First-principles data

Q: What does PBEsol on HSE06 geometries give for substitutional Co on the Hf site (Co_Hf) in Hf1 O4 Si1 (I4_1/amd, #141) (charge -1, spin 2, about C2v symmetry, nucleus: O with 1 Si at 1.63 Å, 1 Co at 2.03 Å and 1 Hf at 2.23 Å, 2.03 Å from the atom with the most spin, mean of 2 alike)?
A: The isotropic ¹⁷O hyperfine coupling a is -17.2 MHz, the axial ¹⁷O hyperfine coupling b (A∥ = a + 2b) is -2.38 MHz and the net spin on the atom (in its Voronoi cell) is 0.116 electrons.

Q: What does PBEsol on HSE06 geometries give for substitutional Mg on the Zr site adjacent to substitutional C on the O site (Mg_Zr–C_O) in monoclinic ZrO2 (P2_1/c, #14) (charge +1, spin 1/2, on the O site with 3 Zr at a mean 2.09 Å, about C1 symmetry, nucleus: O with 4 Zr at 2.14 to 2.33 Å, 2.62 Å from the atom with the most spin) (remark: this charge is never the stable one)?
A: The isotropic ¹⁷O hyperfine coupling a is -7.90 MHz, the axial ¹⁷O hyperfine coupling b (A∥ = a + 2b) is -1.86 MHz, the quadrupole coupling eQVzz/h of ¹⁷O is -0.91 MHz and the net spin on the atom (in its Voronoi cell) is 0.017 electrons.

Task: estimate the DD-PBE0 on HSE06 geometries result for substitutional Y on the Hf site adjacent to substitutional C on the O site (Y_Hf–C_O) in m-HfO2 (charge +2, spin 1/2, on the O site with 3 Hf at a mean 2.08 Å, about C1 symmetry, nucleus: O with 4 Hf at 2.12 to 2.28 Å, 2.56 Å from the atom with the most spin).
Answer: isotropic ¹⁷O hyperfine coupling a -9.09 MHz, axial ¹⁷O hyperfine coupling b (A∥ = a + 2b) -2.69 MHz, quadrupole coupling eQVzz/h of ¹⁷O -1.15 MHz and net spin on the atom (in its Voronoi cell) 0.021 electrons

Task: estimate the DD-PBE0 on HSE06 geometries result for a vacancy on the Al sublattice adjacent to substitutional C on the Al site (V_Al–C_Al) in α-Al2O3 (R-3c, #167) (charge +1, spin 3/2, about C1 symmetry, nucleus: O with 4 Al at 1.86 to 2.04 Å, 9.98 Å from the atom with the most spin) (remark: a state with opposed spins is lower; the ground state is unsure).
Answer: isotropic ¹⁷O hyperfine coupling a -10.2 MHz, axial ¹⁷O hyperfine coupling b (A∥ = a + 2b) -7.32 MHz, quadrupole coupling eQVzz/h of ¹⁷O 3.14 MHz and net spin on the atom (in its Voronoi cell) 0.123 electrons

Q: What does PBEsol on HSE06 geometries give for Mg on Si's site next to S on O's site in α-quartz SiO2 (P3221) (charge +1, spin 1/2, about C1 symmetry, nucleus: O with 2 Si at 1.62 Å, 2.95 Å from the atom with the most spin) (remark: this charge is never the stable one)?
A: The isotropic ¹⁷O hyperfine coupling a is -8.55 MHz, the axial ¹⁷O hyperfine coupling b (A∥ = a + 2b) is -3.01 MHz, the quadrupole coupling eQVzz/h of ¹⁷O is -5.18 MHz and the net spin on the atom (in its Voronoi cell) is 0.023 electrons.

Task: estimate the HSE06 result for substitutional N on the O site adjacent to substitutional Al on the Zr site (N_O–Al_Zr) in ordered Hf0.5Zr0.5O2 (Pc, #7) (polar orthorhombic phase, Hf and Zr in alternate (001) planes, charge +1, spin 1/2, on the O site with 1 Hf and 2 Zr at a mean 2.11 Å, about C1 symmetry, nucleus: O with 1 N at 1.41 Å, 1 Zr at 2.16 Å and 1 Hf at 2.26 Å, 1.41 Å from the atom with the most spin).
Answer: isotropic ¹⁷O hyperfine coupling a -7.82 MHz, axial ¹⁷O hyperfine coupling b (A∥ = a + 2b) -18.8 MHz, quadrupole coupling eQVzz/h of ¹⁷O -11.8 MHz, field-gradient asymmetry η 0.55, net spin on the atom (in its Voronoi cell) 0.097 electrons and net s spin on the atom (in its PAW sphere) 0.001 electrons

Task: estimate the PBEsol on HSE06 geometries result for a Ga self-interstitial adjacent to substitutional N on the O site (Ga_i–N_O) in β-Ga2O3 (C2/m, #12) (charge +1, spin 1/2, on the O site with 3 Ga at a mean 1.87 Å, about Cs symmetry, nucleus: O with 3 Ga at 1.84 to 1.98 Å, 3.08 Å from the atom with the most spin, mean of 2 alike) (remark: this charge is never the stable one).
Answer: isotropic ¹⁷O hyperfine coupling a -72.9 MHz, axial ¹⁷O hyperfine coupling b (A∥ = a + 2b) -9.85 MHz, quadrupole coupling eQVzz/h of ¹⁷O 5.74 MHz and net spin on the atom (in its Voronoi cell) 0.070 electrons

Task: estimate the DD-PBE0 on HSE06 geometries result for substitutional Ge on the Y site adjacent to substitutional Al on the Y site (Ge_Y–Al_Y) in cubic Y2O3 (charge 0, spin 1/2, on the Y site with 6 O at a mean 2.28 Å and the Y site with 6 O at a mean 2.28 Å, about C1 symmetry, nucleus: O with 1 Ge at 1.86 Å and 3 Y at 2.36 to 2.47 Å, 1.86 Å from the atom with the most spin) (remark: this charge is never the stable one).
Answer: isotropic ¹⁷O hyperfine coupling a -34.6 MHz, axial ¹⁷O hyperfine coupling b (A∥ = a + 2b) -10.3 MHz, quadrupole coupling eQVzz/h of ¹⁷O -4.93 MHz and net spin on the atom (in its Voronoi cell) 0.062 electrons

Task: estimate the DD-PBE0 on HSE06 geometries result for substitutional Y on the La site adjacent to substitutional Al on the La site (Y_La–Al_La) in hexagonal La2O3 (charge +1, spin 1/2, about C1 symmetry, nucleus: O with 1 Y at 2.30 Å, 3 La at 2.41 to 2.50 Å and 1 O at 2.47 Å, 2.47 Å from the atom with the most spin) (remark: a lower, rearranged state exists).
Answer: isotropic ¹⁷O hyperfine coupling a -34.5 MHz, axial ¹⁷O hyperfine coupling b (A∥ = a + 2b) -34.5 MHz, quadrupole coupling eQVzz/h of ¹⁷O -3.65 MHz and net spin on the atom (in its Voronoi cell) 0.210 electrons

Q: What does r2SCAN on HSE06 geometries give for H in an interstitial position adjacent to substitutional La on the Zr site (H_i–La_Zr) in zircon (ZrSiO4) (charge -1, spin 1/2, about C1 symmetry, nucleus: O with 1 Si at 1.60 Å and 2 Zr at 2.15 to 2.20 Å, 2.15 Å from the atom with the most spin) (remark: this charge is never the stable one; in a test radical the isotropic part was over 25% off the all-electron value)?
A: The isotropic ¹⁷O hyperfine coupling a is 1.07 MHz and the axial ¹⁷O hyperfine coupling b (A∥ = a + 2b) is -1.65 MHz.

Q: What does DD-PBE0 on HSE06 geometries give for substitutional Bi on the Ti site (Bi_Ti) in anatase (TiO2) (charge 0, spin 1/2, about D2d symmetry, nucleus: O with 2 Ti at 1.97 to 1.99 Å and 1 Bi at 2.18 Å, 2.18 Å from the atom with the most spin, mean of 2 alike) (remark: this charge is never the stable one)?
A: The isotropic ¹⁷O hyperfine coupling a is -21.1 MHz, the axial ¹⁷O hyperfine coupling b (A∥ = a + 2b) is -18.1 MHz, the quadrupole coupling eQVzz/h of ¹⁷O is 3.56 MHz and the net spin on the atom (in its Voronoi cell) is 0.111 electrons.